Simulation summary

Task: estimate the r²SCAN result for V_O–H complex near the a-HfO2/a-InGaZnO4 interface (1.1 Å into the amorphous HfO2 from interface 1) (remark: one site in one model; the defect moves or rebonds away from this site; a lower state of another sort isn't counted; a lower structure may be missing; the passivant doesn't stay bonded at the defect; includes a wider rearrangement of the stack; not checked against measurements).
Answer: energy to release H to an interstitial site 5.6 Å into amorphous HfO2, Fermi level at the VBM of amorphous InGaZnO4 0.17 eV, binding energy (positive if bound) relative to interstitial H 5.6 Å into the amorphous HfO2, Fermi level at mid-gap of amorphous InGaZnO4 0.17 eV and Eb (positive if bound) vs. interstitial H 5.6 Å into amorphous HfO2, EF at the conduction band minimum of amorphous InGaZnO4 0.17 eV